A Ga atom (bonded to 4 O; 2.51 Å from the defect) at an O vacancy holding two H (charge +2; as one H on metal and a hydroxyl; the missing O was bonded to 2 In and 1 Zn; nearest metals In at 2.1 Å, In at 2.1 Å, Zn at 2.6 Å, Zn at 3.6 Å and Zn at 3.6 Å) in reduced-density amorphous InGaZnO4 (ρ = 5.53 g cm⁻³) was studied in HSE06 on r2SCAN geometries (remark: such values missed their lab check; a learned potential made the glass), where its C_Q(⁷¹Ga) equals -18.9 MHz.